gaseous AlBr3(thf), name: tribromo(tetrahydrofuran)aluminium
functional: G0W0@ωB97X-D3(BJ)//ωB97X-D3(BJ)
remark: not checked against measurements
ionization energy of occupied level 14, counted from the highest, degenerate levels grouped: 16.6 eV
ionization energy of occupied level 15, counted from the highest, degenerate levels grouped: 18.5 eV
ionization energy of occupied level 16, counted from the highest, degenerate levels grouped: 18.9 eV
ionization energy of occupied level 17, counted from the highest, degenerate levels grouped: 21.2 eV
ionization energy of occupied level 18, counted from the highest, degenerate levels grouped: 21.3 eV
ionization energy of occupied level 19, counted from the highest, degenerate levels grouped: 23.4 eV

gaseous BMe2(CH2tBu), name: dimethyl(neopentyl)borane
functional: G0W0@ωB97X-D3(BJ)//ωB97X-D3(BJ)
remark: not checked against measurements
ionization energy of occupied level 14, counted from the highest, degenerate levels grouped: 21.8 eV
ionization energy of occupied level 15, counted from the highest, degenerate levels grouped: 22.2 eV
ionization energy of occupied level 16, counted from the highest, degenerate levels grouped: 23.1 eV
ionization energy of occupied level 17, counted from the highest, degenerate levels grouped: 25.6 eV

gaseous Al(CH2tBu)Cl2, name: dichloro(neopentyl)aluminium
functional: G0W0@ωB97X-D3(BJ)//ωB97X-D3(BJ)
remark: not checked against measurements
ionization energy of occupied level 14, counted from the highest, degenerate levels grouped: 16.0 eV
ionization energy of occupied level 15, counted from the highest, degenerate levels grouped: 18.2 eV
ionization energy of occupied level 16, counted from the highest, degenerate levels grouped: 22.0 eV
ionization energy of occupied level 17, counted from the highest, degenerate levels grouped: 22.7 eV
ionization energy of occupied level 18, counted from the highest, degenerate levels grouped: 24.8 eV
ionization energy of occupied level 19, counted from the highest, degenerate levels grouped: 26.1 eV

gaseous BMe2(OAc), name: (acetato)dimethylborane
functional: G0W0@ωB97X-D3(BJ)//ωB97X-D3(BJ)
remark: not checked against measurements
ionization energy of occupied level 14, counted from the highest, degenerate levels grouped: 21.8 eV
ionization energy of occupied level 15, counted from the highest, degenerate levels grouped: 22.7 eV
ionization energy of occupied level 16, counted from the highest, degenerate levels grouped: 25.2 eV
ionization energy of occupied level 17, counted from the highest, degenerate levels grouped: 31.0 eV
ionization energy of occupied level 18, counted from the highest, degenerate levels grouped: 35.0 eV

gaseous InCl2(OMe), name: dichloro(methoxo)indium
functional: G0W0@ωB97X-D3(BJ)//ωB97X-D3(BJ)
remark: not checked against measurements
ionization energy of occupied level 14, counted from the highest, degenerate levels grouped: 26.4 eV
ionization energy of occupied level 15, counted from the highest, degenerate levels grouped: 26.5 eV
ionization energy of occupied level 16, counted from the highest, degenerate levels grouped: 30.6 eV

gaseous InCl3(PMe3), name: trichloro(trimethylphosphine)indium
functional: G0W0@ωB97X-D3(BJ)//ωB97X-D3(BJ)
remark: not checked against measurements
ionization energy of occupied level 14, counted from the highest, degenerate levels grouped: 23.9 eV
ionization energy of occupied level 15, counted from the highest, degenerate levels grouped: 23.9 eV
ionization energy of occupied level 16, counted from the highest, degenerate levels grouped: 24.8 eV
ionization energy of occupied level 17, counted from the highest, degenerate levels grouped: 25.0 eV
ionization energy of occupied level 18, counted from the highest, degenerate levels grouped: 25.3 eV
ionization energy of occupied level 19, counted from the highest, degenerate levels grouped: 25.8 eV

gaseous Al(OAc)3, name: tris(acetato)aluminium
functional: G0W0@ωB97X-D3(BJ)//ωB97X-D3(BJ)
remark: not checked against measurements
ionization energy of occupied level 14, counted from the highest, degenerate levels grouped: 19.3 eV
ionization energy of occupied level 15, counted from the highest, degenerate levels grouped: 24.6 eV
ionization energy of occupied level 16, counted from the highest, degenerate levels grouped: 30.5 eV
ionization energy of occupied level 17, counted from the highest, degenerate levels grouped: 34.0 eV

gaseous Sn(OH)(Me-amd), name: (N,N'-dimethylacetamidinato)(hydroxo)tin
functional: G0W0@ωB97X-D3(BJ)//ωB97X-D3(BJ)
remark: not checked against measurements
ionization energy of occupied level 14, counted from the highest, degenerate levels grouped: 15.9 eV
ionization energy of occupied level 15, counted from the highest, degenerate levels grouped: 16.5 eV
ionization energy of occupied level 16, counted from the highest, degenerate levels grouped: 16.7 eV
ionization energy of occupied level 17, counted from the highest, degenerate levels grouped: 17.7 eV
ionization energy of occupied level 18, counted from the highest, degenerate levels grouped: 21.4 eV
ionization energy of occupied level 19, counted from the highest, degenerate levels grouped: 23.2 eV

gaseous SH(NEt2), name: (diethylamido)hydridosulfur
functional: G0W0@ωB97X-D3(BJ)//ωB97X-D3(BJ)
remark: not checked against measurements
ionization energy of occupied level 14, counted from the highest, degenerate levels grouped: 20.4 eV
ionization energy of occupied level 15, counted from the highest, degenerate levels grouped: 22.2 eV
ionization energy of occupied level 16, counted from the highest, degenerate levels grouped: 23.6 eV
ionization energy of occupied level 17, counted from the highest, degenerate levels grouped: 24.6 eV
ionization energy of occupied level 18, counted from the highest, degenerate levels grouped: 28.7 eV

gaseous BCl3(PMe3), name: trichloro(trimethylphosphine)boron
functional: G0W0@ωB97X-D3(BJ)//ωB97X-D3(BJ)
remark: not checked against measurements
ionization energy of occupied level 14, counted from the highest, degenerate levels grouped: 23.7 eV
ionization energy of occupied level 15, counted from the highest, degenerate levels grouped: 24.0 eV
ionization energy of occupied level 16, counted from the highest, degenerate levels grouped: 25.2 eV
ionization energy of occupied level 17, counted from the highest, degenerate levels grouped: 25.7 eV

gaseous SbCl3(NMe3), name: trichloro(trimethylamine)antimony
functional: G0W0@ωB97X-D3(BJ)//ωB97X-D3(BJ)
remark: not checked against measurements
ionization energy of occupied level 14, counted from the highest, degenerate levels grouped: 16.9 eV
ionization energy of occupied level 15, counted from the highest, degenerate levels grouped: 18.0 eV
ionization energy of occupied level 16, counted from the highest, degenerate levels grouped: 20.6 eV
ionization energy of occupied level 17, counted from the highest, degenerate levels grouped: 23.7 eV
ionization energy of occupied level 18, counted from the highest, degenerate levels grouped: 23.8 eV
ionization energy of occupied level 19, counted from the highest, degenerate levels grouped: 24.5 eV